Relaxed structures from a DFT study of Mo substituting for Ni at the coincidence interface of NiAl(110) with bcc Ta(110)

They can include metastable forms and reference structures, such as a clean host or a free molecule. Learned potentials proposed many of the starting structures, and made any amorphous part.

A periodic cell (Al48MoNi47Ta36), relaxed in r2SCAN with the first 21 atoms held:
132
Lattice="8.5906 0 0 2.8635 8.0993 0 1.9081 0.719 25.8135" pbc="T T T"
Ta 4.364 1.773 21.035
Ta 7.228 1.773 21.035
Ta 10.091 1.773 21.035
Ta 4.667 7.039 21.037
Ta 7.531 7.039 21.037
Ta 10.395 7.039 21.037
Ta 3.089 4.404 21.104
Ta 5.953 4.404 21.104
Ta 8.816 4.404 21.104
Ni 4.522 8.462 23.332
Ni 7.386 8.462 23.332
Ni 10.249 8.462 23.332
Al 3.049 2.422 23.39
Al 5.913 2.422 23.39
Al 8.776 2.422 23.39
Ni 4.52 4.415 23.36
Ni 7.384 4.415 23.36
Ni 10.247 4.415 23.36
Al 5.99 6.406 23.39
Al 8.854 6.406 23.39
Al 11.718 6.406 23.39
Al 1.178 1.68 1.607
Al 4.041 1.68 1.607
Al 6.905 1.68 1.606
Ni 2.612 3.704 1.609
Ni 5.475 3.706 1.609
Ni 8.34 3.704 1.609
Al 4.047 5.729 1.605
Al 6.911 5.729 1.606
Al 9.773 5.73 1.607
Ni 5.476 7.755 1.599
Ni 8.339 7.755 1.6
Ni 11.204 7.753 1.599
Ni 2.612 1.682 3.633
Ni 5.475 1.68 3.629
Ni 8.339 1.683 3.629
Al 4.044 3.71 3.628
Al 6.907 3.71 3.629
Al 9.771 3.711 3.628
Ni 2.614 5.74 3.626
Ni 5.475 5.737 3.627
Ni 8.34 5.738 3.629
Al 4.044 7.759 3.622
Al 6.907 7.758 3.622
Al 9.772 7.76 3.623
Ni 2.611 3.715 5.647
Ni 5.473 3.709 5.648
Ni 8.342 3.712 5.649
Ni 5.477 7.765 5.639
Ni 8.336 7.767 5.641
Ni 11.206 7.771 5.64
Al 1.181 1.691 5.653
Al 4.043 1.69 5.653
Al 6.907 1.69 5.654
Al 4.044 5.74 5.655
Al 6.906 5.738 5.651
Al 9.773 5.741 5.651
Ni 2.612 1.695 7.681
Ni 5.465 1.697 7.682
Ni 8.349 1.694 7.682
Al 4.037 3.723 7.67
Al 6.905 3.719 7.661
Al 9.772 3.721 7.671
Ni 2.607 5.738 7.686
Ni 8.339 5.746 7.677
Ni 5.481 5.752 7.686
Al 4.05 7.767 7.667
Al 6.906 7.77 7.668
Al 9.773 7.77 7.658
Al 4.055 1.7 9.71
Al 6.907 1.7 9.686
Al 9.758 1.699 9.709
Ni 2.603 3.714 9.711
Ni 5.47 3.721 9.675
Ni 8.328 3.715 9.678
Al 9.768 5.749 9.697
Al 4.044 5.75 9.695
Al 6.911 5.752 9.698
Ni 5.484 7.787 9.709
Ni 8.35 7.785 9.676
Ni 11.208 7.778 9.672
Ni 5.515 1.704 11.736
Ni 8.298 1.704 11.738
Al 4.025 3.832 11.718
Al 6.864 3.757 11.7
Al 9.689 3.814 11.739
Al 4.062 7.676 11.719
Al 6.989 7.697 11.739
Al 9.815 7.749 11.701
Ni 5.498 5.729 11.751
Ni 8.338 5.754 11.75
Ni 11.181 5.778 11.752
Mo 2.608 1.706 11.993
Ta 6.921 5.699 14.023
Ta 4.043 5.762 14.04
Ta 9.759 5.825 14.024
Ta 5.259 3.099 14.063
Ta 8.148 3.103 14.067
Ta 2.406 3.201 14.14
Ta 5.688 8.313 14.144
Ta 8.539 8.416 14.07
Ta 11.429 8.418 14.068
Ta 4.069 1.706 16.405
Ta 6.923 1.707 16.367
Ta 9.779 1.706 16.406
Ta 3.116 4.435 16.438
Ta 5.979 4.41 16.415
Ta 8.839 4.427 16.413
Ta 4.952 7.089 16.45
Ta 7.82 7.095 16.425
Ta 10.68 7.113 16.425
Ta 5.043 3.073 18.699
Ta 7.903 3.074 18.694
Ta 10.766 3.075 18.701
Ta 4.006 5.741 18.718
Ta 6.872 5.738 18.705
Ta 9.734 5.745 18.704
Ta 5.939 8.462 18.748
Ta 8.802 8.461 18.741
Ta 11.662 8.462 18.746
Ni 4.51 2.371 25.399
Ni 7.374 2.372 25.399
Ni 10.238 2.37 25.399
Al 5.952 4.418 25.4
Al 8.816 4.418 25.4
Al 11.679 4.418 25.4
Ni 4.53 6.466 25.398
Ni 7.394 6.466 25.398
Ni 10.258 6.466 25.399
Al 5.953 8.468 25.379
Al 8.816 8.469 25.379
Al 11.68 8.469 25.38

A periodic cell (Al48MoNi47Ta36), relaxed in r2SCAN with the first 21 atoms held:
132
Lattice="8.5906 0 0 2.8635 8.0993 0 1.9081 0.719 25.8135" pbc="T T T"
Ta 4.364 1.773 21.035
Ta 7.228 1.773 21.035
Ta 10.091 1.773 21.035
Ta 4.667 7.039 21.037
Ta 7.531 7.039 21.037
Ta 10.395 7.039 21.037
Ta 3.089 4.404 21.104
Ta 5.953 4.404 21.104
Ta 8.816 4.404 21.104
Ni 4.522 8.462 23.332
Ni 7.386 8.462 23.332
Ni 10.249 8.462 23.332
Al 3.049 2.422 23.39
Al 5.913 2.422 23.39
Al 8.776 2.422 23.39
Ni 4.52 4.415 23.36
Ni 7.384 4.415 23.36
Ni 10.247 4.415 23.36
Al 5.99 6.406 23.39
Al 8.854 6.406 23.39
Al 11.718 6.406 23.39
Al 1.178 1.679 1.611
Al 4.042 1.679 1.612
Al 6.905 1.679 1.612
Ni 2.612 3.703 1.611
Ni 5.476 3.706 1.612
Ni 8.339 3.704 1.609
Al 4.045 5.728 1.605
Al 6.91 5.728 1.604
Al 9.776 5.728 1.605
Ni 5.476 7.752 1.599
Ni 8.34 7.751 1.602
Ni 11.203 7.753 1.601
Ni 2.609 1.676 3.64
Ni 5.476 1.68 3.643
Ni 8.342 1.684 3.641
Al 4.041 3.706 3.631
Al 6.909 3.708 3.631
Al 9.773 3.709 3.63
Ni 2.612 5.737 3.628
Ni 5.475 5.733 3.62
Ni 8.341 5.742 3.62
Al 4.042 7.758 3.624
Al 6.907 7.759 3.625
Al 9.774 7.761 3.625
Ni 5.472 3.71 5.649
Ni 8.345 3.715 5.646
Al 4.042 5.737 5.648
Al 6.908 5.738 5.642
Al 9.774 5.739 5.648
Ni 5.471 7.761 5.636
Ni 8.343 7.767 5.641
Ni 11.205 7.766 5.65
Al 1.181 1.689 5.669
Al 4.04 1.688 5.663
Al 6.911 1.69 5.663
Ni 2.61 3.711 5.658
Ni 2.614 1.712 7.71
Ni 5.475 1.694 7.689
Ni 8.338 1.676 7.71
Al 4.041 3.719 7.678
Al 6.91 3.715 7.66
Al 9.765 3.716 7.68
Ni 2.612 5.744 7.678
Ni 5.473 5.741 7.658
Ni 8.342 5.746 7.658
Al 4.05 7.772 7.676
Al 6.905 7.771 7.657
Al 9.773 7.768 7.676
Al 4.047 1.703 9.721
Al 6.902 1.692 9.72
Al 9.771 1.698 9.724
Ni 2.598 3.704 9.732
Ni 5.496 3.688 9.682
Ni 8.308 3.689 9.691
Al 4.083 5.747 9.68
Al 6.908 5.748 9.675
Al 9.733 5.749 9.68
Ni 5.507 7.806 9.688
Ni 8.317 7.807 9.679
Ni 11.217 7.794 9.731
Al 4.083 3.699 11.705
Al 6.866 3.743 11.737
Al 9.657 3.707 11.729
Ni 8.272 5.743 11.72
Ni 5.545 5.754 11.72
Al 4.164 7.796 11.729
Al 6.951 7.758 11.738
Al 9.729 7.803 11.706
Ni 2.622 1.709 11.777
Ni 5.473 1.703 11.797
Ni 8.325 1.697 11.774
Mo 11.205 5.754 11.833
Ta 4.072 5.772 14.021
Ta 6.907 5.765 14.006
Ta 9.744 5.758 14.019
Ta 5.316 3.113 14.119
Ta 8.166 3.081 14.108
Ta 2.452 3.178 14.07
Ta 11.373 8.345 14.068
Ta 5.659 8.445 14.111
Ta 8.508 8.413 14.124
Ta 4.063 1.71 16.394
Ta 6.925 1.707 16.394
Ta 9.787 1.707 16.369
Ta 3.118 4.423 16.429
Ta 5.984 4.431 16.423
Ta 8.846 4.423 16.421
Ta 4.953 7.104 16.431
Ta 7.816 7.096 16.433
Ta 10.681 7.102 16.438
Ta 5.041 3.074 18.707
Ta 7.909 3.072 18.704
Ta 10.768 3.073 18.698
Ta 4.008 5.741 18.707
Ta 6.872 5.74 18.704
Ta 9.734 5.74 18.708
Ta 11.664 8.464 18.742
Ta 5.932 8.464 18.75
Ta 8.799 8.464 18.755
Ni 4.511 2.371 25.401
Ni 7.374 2.37 25.402
Ni 10.237 2.37 25.401
Al 5.952 4.417 25.401
Al 8.815 4.417 25.401
Al 11.679 4.417 25.401
Ni 4.53 6.465 25.396
Ni 7.394 6.466 25.397
Ni 10.257 6.464 25.398
Al 5.952 8.469 25.38
Al 8.817 8.469 25.38
Al 11.68 8.468 25.38

A periodic cell (Al48MoNi47Ta36), relaxed in r2SCAN with the first 21 atoms held:
132
Lattice="8.5906 0 0 2.8635 8.0993 0 1.9081 0.719 25.8135" pbc="T T T"
Ta 4.364 1.773 21.035
Ta 7.228 1.773 21.035
Ta 10.091 1.773 21.035
Ta 4.667 7.039 21.037
Ta 7.531 7.039 21.037
Ta 10.395 7.039 21.037
Ta 3.089 4.404 21.104
Ta 5.953 4.404 21.104
Ta 8.816 4.404 21.104
Ni 4.522 8.462 23.332
Ni 7.386 8.462 23.332
Ni 10.249 8.462 23.332
Al 3.049 2.422 23.39
Al 5.913 2.422 23.39
Al 8.776 2.422 23.39
Ni 4.52 4.415 23.36
Ni 7.384 4.415 23.36
Ni 10.247 4.415 23.36
Al 5.99 6.406 23.39
Al 8.854 6.406 23.39
Al 11.718 6.406 23.39
Al 1.178 1.667 1.606
Al 4.039 1.669 1.607
Al 6.904 1.67 1.606
Ni 2.608 3.689 1.609
Ni 5.475 3.692 1.611
Ni 8.341 3.692 1.609
Al 4.045 5.715 1.603
Al 6.912 5.715 1.604
Al 9.772 5.717 1.604
Ni 5.477 7.735 1.584
Ni 8.337 7.746 1.585
Ni 11.202 7.742 1.597
Ni 2.61 1.664 3.629
Ni 5.473 1.666 3.629
Ni 8.339 1.66 3.627
Al 4.039 3.693 3.631
Al 6.909 3.69 3.631
Al 9.77 3.692 3.639
Ni 2.61 5.724 3.622
Ni 5.474 5.717 3.621
Ni 8.34 5.717 3.622
Al 4.048 7.742 3.612
Al 6.907 7.741 3.611
Al 9.764 7.741 3.613
Al 1.187 1.674 5.648
Al 4.039 1.675 5.646
Al 6.9 1.666 5.648
Al 4.049 5.72 5.642
Al 6.909 5.711 5.636
Al 9.761 5.713 5.644
Ni 5.482 7.746 5.632
Ni 8.332 7.745 5.635
Ni 11.201 7.745 5.617
Ni 2.618 3.72 5.683
Ni 5.473 3.691 5.655
Ni 8.329 3.666 5.678
Al 4.085 7.742 7.629
Al 9.731 7.743 7.633
Ni 2.626 1.68 7.679
Ni 5.453 1.68 7.676
Ni 8.34 1.684 7.664
Al 4.044 3.697 7.685
Al 6.898 3.681 7.684
Al 9.766 3.691 7.683
Ni 2.609 5.704 7.66
Ni 5.501 5.704 7.659
Ni 8.312 5.702 7.667
Al 6.908 7.743 7.665
Al 4.042 1.674 9.737
Al 6.871 1.694 9.746
Al 9.799 1.701 9.746
Ni 2.602 3.655 9.717
Ni 5.466 3.664 9.719
Ni 8.324 3.687 9.71
Al 4.09 5.667 9.718
Al 6.901 5.705 9.72
Al 9.727 5.673 9.719
Mo 11.213 7.733 9.71
Ni 5.54 7.76 9.716
Ni 8.287 7.753 9.717
Al 4.005 3.74 11.741
Al 6.873 3.706 11.741
Al 9.723 3.727 11.741
Ni 2.63 1.701 11.815
Ni 5.435 1.692 11.819
Ni 8.337 1.684 11.818
Ni 5.501 5.69 11.792
Ni 8.308 5.696 11.789
Ni 11.193 5.709 11.791
Al 4.133 7.713 11.784
Al 6.941 7.718 11.763
Al 9.755 7.719 11.788
Ta 4.037 5.77 14.037
Ta 6.899 5.769 14.035
Ta 9.759 5.774 14.036
Ta 5.332 3.139 14.096
Ta 8.198 3.148 14.102
Ta 2.47 3.162 14.085
Ta 5.627 8.418 14.109
Ta 8.484 8.41 14.116
Ta 11.35 8.409 14.097
Ta 4.066 1.718 16.393
Ta 6.93 1.715 16.394
Ta 9.792 1.714 16.385
Ta 3.124 4.434 16.429
Ta 5.987 4.434 16.428
Ta 8.853 4.435 16.431
Ta 4.951 7.102 16.437
Ta 7.813 7.102 16.442
Ta 10.68 7.106 16.435
Ta 5.048 3.075 18.702
Ta 7.912 3.076 18.702
Ta 10.775 3.073 18.7
Ta 4.011 5.743 18.71
Ta 6.874 5.744 18.712
Ta 9.738 5.745 18.712
Ta 5.936 8.465 18.748
Ta 11.663 8.466 18.747
Ta 8.799 8.465 18.75
Ni 4.51 2.367 25.398
Ni 7.374 2.366 25.399
Ni 10.237 2.366 25.401
Al 5.952 4.413 25.401
Al 8.815 4.413 25.401
Al 11.679 4.413 25.399
Ni 4.529 6.462 25.398
Ni 7.394 6.462 25.398
Ni 10.258 6.462 25.396
Al 5.951 8.463 25.376
Al 8.816 8.464 25.373
Al 11.681 8.464 25.376

A periodic cell (Al48MoNi47Ta36), relaxed in r2SCAN with the first 21 atoms held:
132
Lattice="8.5906 0 0 2.8635 8.0993 0 1.9081 0.719 25.8135" pbc="T T T"
Ta 4.364 1.773 21.035
Ta 7.228 1.773 21.035
Ta 10.091 1.773 21.035
Ta 4.667 7.039 21.037
Ta 7.531 7.039 21.037
Ta 10.395 7.039 21.037
Ta 3.089 4.404 21.104
Ta 5.953 4.404 21.104
Ta 8.816 4.404 21.104
Ni 4.522 8.462 23.332
Ni 7.386 8.462 23.332
Ni 10.249 8.462 23.332
Al 3.049 2.422 23.39
Al 5.913 2.422 23.39
Al 8.776 2.422 23.39
Ni 4.52 4.415 23.36
Ni 7.384 4.415 23.36
Ni 10.247 4.415 23.36
Al 5.99 6.406 23.39
Al 8.854 6.406 23.39
Al 11.718 6.406 23.39
Al 1.177 1.69 1.607
Al 4.041 1.687 1.606
Al 6.908 1.688 1.607
Ni 2.613 3.714 1.605
Ni 5.478 3.708 1.594
Ni 8.339 3.722 1.591
Al 4.048 5.738 1.604
Al 6.909 5.74 1.603
Al 9.777 5.741 1.603
Ni 5.474 7.762 1.6
Ni 8.341 7.763 1.602
Ni 11.207 7.765 1.601
Ni 2.612 1.697 3.628
Ni 5.478 1.692 3.629
Ni 8.342 1.692 3.631
Al 4.051 3.724 3.618
Al 6.909 3.723 3.615
Al 9.767 3.722 3.617
Ni 2.616 5.748 3.622
Ni 5.476 5.754 3.621
Ni 8.341 5.755 3.62
Al 4.046 7.773 3.634
Al 6.906 7.775 3.626
Al 9.776 7.771 3.627
Al 1.175 1.703 5.649
Al 4.052 1.71 5.648
Al 6.913 1.7 5.646
Ni 2.614 3.73 5.624
Ni 5.484 3.73 5.643
Ni 8.334 3.729 5.64
Al 4.055 5.761 5.644
Al 6.907 5.763 5.636
Al 9.767 5.754 5.642
Ni 8.342 7.783 5.648
Ni 5.486 7.81 5.672
Ni 11.198 7.755 5.675
Al 4.084 3.741 7.635
Al 9.73 3.742 7.631
Ni 2.613 1.702 7.666
Ni 5.499 1.706 7.676
Ni 8.325 1.705 7.679
Al 6.908 3.742 7.668
Ni 2.616 5.782 7.658
Ni 5.503 5.783 7.668
Ni 8.315 5.781 7.66
Al 4.049 7.794 7.681
Al 6.918 7.803 7.682
Al 9.771 7.788 7.682
Al 4.079 1.699 9.747
Al 6.908 1.72 9.738
Al 9.743 1.694 9.746
Ni 5.529 3.741 9.718
Ni 8.275 3.734 9.718
Mo 2.603 3.761 9.71
Al 4.089 5.822 9.72
Al 6.915 5.789 9.721
Al 9.726 5.827 9.718
Ni 5.491 7.807 9.709
Ni 8.35 7.83 9.718
Ni 11.214 7.839 9.715
Al 4.094 7.776 11.742
Al 6.944 7.797 11.743
Al 9.812 7.765 11.742
Ni 2.609 1.719 11.822
Ni 5.511 1.714 11.819
Ni 8.319 1.707 11.816
Al 4.062 3.786 11.787
Al 6.876 3.786 11.762
Al 9.686 3.791 11.783
Ni 5.51 5.806 11.792
Ni 8.317 5.811 11.793
Ni 11.214 5.792 11.789
Ta 4.053 5.754 14.036
Ta 6.915 5.759 14.035
Ta 9.777 5.759 14.037
Ta 2.478 3.11 14.095
Ta 5.344 3.114 14.113
Ta 8.201 3.107 14.107
Ta 5.626 8.372 14.107
Ta 8.492 8.384 14.1
Ta 11.355 8.365 14.088
Ta 4.06 1.696 16.392
Ta 6.924 1.693 16.392
Ta 9.788 1.697 16.384
Ta 3.122 4.416 16.425
Ta 5.989 4.421 16.433
Ta 8.852 4.421 16.427
Ta 4.949 7.087 16.441
Ta 7.816 7.089 16.439
Ta 10.679 7.087 16.438
Ta 5.044 3.069 18.703
Ta 7.907 3.068 18.701
Ta 10.772 3.069 18.7
Ta 4.009 5.736 18.712
Ta 6.873 5.737 18.713
Ta 9.736 5.736 18.711
Ta 5.932 8.458 18.748
Ta 8.796 8.458 18.75
Ta 11.66 8.459 18.747
Ni 4.511 2.373 25.401
Ni 7.374 2.376 25.401
Ni 10.238 2.375 25.398
Al 5.951 4.422 25.397
Al 8.816 4.422 25.394
Al 11.682 4.422 25.396
Ni 4.531 6.471 25.398
Ni 7.394 6.47 25.396
Ni 10.258 6.469 25.398
Al 5.953 8.472 25.379
Al 8.817 8.472 25.38
Al 11.681 8.473 25.38

A slab (Al48MoNi47Ta36), relaxed in r2SCAN with the first 21 atoms held:
132
Lattice="8.5906 0 0 2.8635 8.0993 0 0 0 36.48" pbc="T T F"
Ta 1.503 1.775 13.38
Ta 4.367 1.775 13.38
Ta 7.23 1.775 13.38
Ta 3.086 4.408 13.448
Ta 5.95 4.408 13.448
Ta 8.814 4.408 13.448
Ta 4.67 7.041 13.38
Ta 7.533 7.041 13.38
Ta 10.397 7.041 13.38
Ni 1.654 0.359 15.676
Ni 4.518 0.359 15.676
Ni 7.381 0.359 15.676
Al 3.048 2.416 15.734
Al 5.911 2.416 15.734
Al 8.775 2.416 15.734
Ni 1.654 4.408 15.704
Ni 4.518 4.408 15.704
Ni 7.382 4.408 15.704
Al 3.125 6.4 15.734
Al 5.989 6.4 15.734
Al 8.852 6.4 15.734
Ta 0.222 0.36 6.503
Ta 3.085 0.36 6.503
Ta 5.949 0.36 6.503
Ta 2.129 3.049 6.501
Ta 4.993 3.049 6.501
Ta 7.856 3.049 6.501
Ta 4.041 5.771 6.501
Ta 6.905 5.771 6.501
Ta 9.769 5.771 6.501
Ta 1.189 1.707 8.743
Ta 4.053 1.707 8.743
Ta 6.916 1.707 8.743
Ta 3.085 4.41 8.725
Ta 5.949 4.41 8.724
Ta 8.812 4.41 8.725
Ta 4.982 7.112 8.743
Ta 7.845 7.112 8.743
Ta 10.709 7.112 8.743
Ta 2.166 3.08 11.048
Ta 5.03 3.08 11.048
Ta 7.893 3.08 11.048
Ta 4.004 5.738 11.047
Ta 6.868 5.738 11.047
Ta 9.732 5.738 11.047
Ta 0.222 0.36 11.1
Ta 3.086 0.36 11.099
Ta 5.949 0.36 11.1
Al 0.223 0.358 17.728
Al 3.086 0.358 17.729
Al 5.95 0.358 17.729
Ni 1.645 2.36 17.747
Ni 4.508 2.36 17.748
Ni 7.372 2.361 17.747
Al 3.087 4.408 17.75
Al 5.95 4.408 17.75
Al 8.813 4.408 17.749
Ni 4.528 6.455 17.745
Ni 7.392 6.456 17.746
Ni 10.255 6.455 17.747
Ni 1.654 0.357 19.768
Ni 4.518 0.358 19.768
Ni 7.383 0.358 19.767
Al 3.084 2.383 19.773
Al 5.947 2.383 19.773
Al 8.811 2.383 19.771
Ni 1.654 4.407 19.775
Ni 4.519 4.407 19.777
Ni 7.382 4.408 19.776
Al 3.089 6.431 19.771
Al 5.952 6.431 19.769
Al 8.816 6.432 19.771
Al 0.224 0.357 21.797
Al 3.085 0.358 21.794
Al 5.95 0.357 21.793
Ni 1.651 2.381 21.795
Ni 4.518 2.378 21.801
Ni 7.384 2.375 21.795
Al 3.086 4.407 21.798
Al 5.951 4.406 21.799
Al 8.812 4.407 21.802
Ni 4.521 6.435 21.792
Ni 7.38 6.436 21.792
Ni 10.246 6.436 21.795
Ni 1.66 0.358 23.819
Ni 4.514 0.359 23.814
Ni 7.38 0.356 23.817
Al 3.082 2.383 23.825
Al 5.954 2.381 23.825
Al 8.813 2.382 23.832
Ni 1.656 4.407 23.824
Ni 4.522 4.405 23.821
Ni 7.376 4.405 23.827
Al 3.092 6.431 23.82
Al 5.95 6.431 23.825
Al 8.808 6.431 23.82
Al 0.226 0.356 25.831
Al 3.088 0.359 25.85
Al 5.945 0.36 25.843
Al 3.091 4.403 25.846
Al 8.811 4.407 25.835
Ni 10.245 6.432 25.835
Ni 1.662 2.387 25.88
Ni 4.518 2.381 25.851
Ni 7.374 2.376 25.879
Al 5.948 4.404 25.854
Ni 4.521 6.416 25.865
Ni 7.378 6.447 25.865
Ni 1.639 0.347 27.841
Ni 7.395 0.35 27.837
Ni 1.641 4.412 27.842
Ni 7.397 4.416 27.845
Al 3.084 6.421 27.849
Al 8.816 6.441 27.849
Ni 4.519 0.36 27.883
Al 3.082 2.378 27.898
Al 5.954 2.384 27.898
Al 8.813 2.381 27.89
Ni 4.517 4.402 27.886
Al 5.95 6.431 27.881
Ni 1.615 2.373 29.828
Ni 7.421 2.392 29.828
Ni 4.48 6.416 29.78
Ni 7.419 6.447 29.779
Ni 10.246 6.431 29.753
Al 0.218 0.347 29.971
Al 3.02 0.288 30.006
Al 6.027 0.31 30.019
Al 8.818 4.416 29.972
Al 3.01 4.453 30.022
Al 6.016 4.476 30.008
Mo 4.518 2.382 30.056

A slab (Al48MoNi47Ta36), relaxed in r2SCAN with the first 21 atoms held:
132
Lattice="8.5906 0 0 2.8635 8.0993 0 0 0 36.48" pbc="T T F"
Ta 1.503 1.775 13.38
Ta 4.367 1.775 13.38
Ta 7.23 1.775 13.38
Ta 3.086 4.408 13.448
Ta 5.95 4.408 13.448
Ta 8.814 4.408 13.448
Ta 4.67 7.041 13.38
Ta 7.533 7.041 13.38
Ta 10.397 7.041 13.38
Ni 1.654 0.359 15.676
Ni 4.518 0.359 15.676
Ni 7.381 0.359 15.676
Al 3.048 2.416 15.734
Al 5.911 2.416 15.734
Al 8.775 2.416 15.734
Ni 1.654 4.408 15.704
Ni 4.518 4.408 15.704
Ni 7.382 4.408 15.704
Al 3.125 6.4 15.734
Al 5.989 6.4 15.734
Al 8.852 6.4 15.734
Ta 0.22 0.36 6.5
Ta 3.083 0.361 6.5
Ta 5.947 0.361 6.5
Ta 2.128 3.05 6.498
Ta 4.992 3.05 6.498
Ta 7.855 3.049 6.499
Ta 4.04 5.771 6.498
Ta 6.904 5.771 6.498
Ta 9.768 5.772 6.498
Ta 1.188 1.708 8.741
Ta 4.051 1.708 8.741
Ta 6.915 1.708 8.741
Ta 3.084 4.41 8.723
Ta 5.947 4.41 8.723
Ta 8.811 4.41 8.723
Ta 4.98 7.113 8.741
Ta 7.844 7.113 8.741
Ta 10.707 7.113 8.741
Ta 2.166 3.08 11.047
Ta 5.03 3.081 11.047
Ta 7.893 3.08 11.047
Ta 4.004 5.739 11.046
Ta 6.868 5.738 11.046
Ta 9.731 5.738 11.046
Ta 0.221 0.36 11.099
Ta 3.084 0.359 11.098
Ta 5.948 0.36 11.099
Al 0.222 0.359 17.731
Al 3.086 0.359 17.73
Al 5.95 0.358 17.731
Ni 1.645 2.361 17.747
Ni 4.508 2.361 17.749
Ni 7.372 2.362 17.748
Al 3.087 4.408 17.748
Al 5.949 4.408 17.748
Al 8.813 4.408 17.746
Ni 4.528 6.456 17.748
Ni 7.392 6.456 17.747
Ni 10.255 6.454 17.748
Ni 1.656 0.359 19.771
Ni 4.516 0.357 19.771
Ni 7.382 0.358 19.771
Al 3.082 2.384 19.773
Al 5.947 2.381 19.773
Al 8.812 2.382 19.774
Ni 1.653 4.413 19.767
Ni 4.518 4.408 19.775
Ni 7.383 4.403 19.767
Al 3.089 6.434 19.772
Al 5.954 6.432 19.773
Al 8.815 6.434 19.774
Al 0.225 0.357 21.802
Al 3.086 0.358 21.807
Al 5.948 0.359 21.802
Ni 1.655 2.378 21.797
Ni 4.516 2.382 21.793
Ni 7.381 2.38 21.798
Al 3.081 4.407 21.793
Al 5.955 4.408 21.793
Al 8.813 4.408 21.797
Ni 4.52 6.433 21.793
Ni 7.38 6.437 21.797
Ni 10.246 6.436 21.798
Ni 1.65 0.334 23.849
Ni 4.523 0.382 23.848
Ni 7.382 0.358 23.826
Al 3.081 2.38 23.824
Al 5.951 2.385 23.824
Al 8.817 2.378 23.817
Ni 1.656 4.408 23.829
Ni 4.518 4.408 23.8
Ni 7.38 4.408 23.829
Al 3.085 6.431 23.823
Al 5.954 6.435 23.824
Al 8.81 6.437 23.817
Al 3.067 4.412 25.833
Al 5.969 4.404 25.833
Al 8.813 4.408 25.846
Al 0.219 0.356 25.856
Al 3.086 0.358 25.858
Al 5.953 0.36 25.856
Ni 1.64 2.377 25.855
Ni 4.513 2.365 25.859
Ni 7.402 2.37 25.851
Ni 7.396 6.439 25.855
Ni 10.225 6.446 25.851
Ni 4.523 6.451 25.859
Ni 4.526 0.344 27.884
Ni 1.647 0.372 27.884
Ni 7.381 0.358 27.89
Al 3.053 2.329 27.908
Al 5.987 2.331 27.897
Al 8.812 2.374 27.898
Ni 1.604 4.41 27.884
Ni 7.432 4.405 27.884
Al 8.814 6.441 27.897
Al 3.049 6.485 27.897
Al 5.984 6.487 27.908
Mo 4.518 4.408 27.957
Ni 1.637 2.369 29.837
Ni 7.395 2.373 29.831
Ni 7.398 6.445 29.837
Ni 10.231 6.442 29.831
Ni 4.521 2.359 29.865
Ni 4.515 6.456 29.864
Al 0.22 0.348 30.032
Al 3.086 0.358 30.047
Al 5.952 0.367 30.032
Al 8.813 4.407 30.034
Al 3.012 4.403 30.102
Al 6.023 4.411 30.102
